We ran r2SCAN on TiTa2Mo3 (P4/mmm) and found that its a-axis lattice constant is 3.205 Å and its unit cell dimension c is 9.586 Å. When the (10-10) surface of Mg4Rh2Ag3 (P-3m1) (7.7 Å film) is calculated with HSE06 (remark: doubtful: it includes the strain energy of another functional's geometry), the E_surf is 1.40 J m⁻².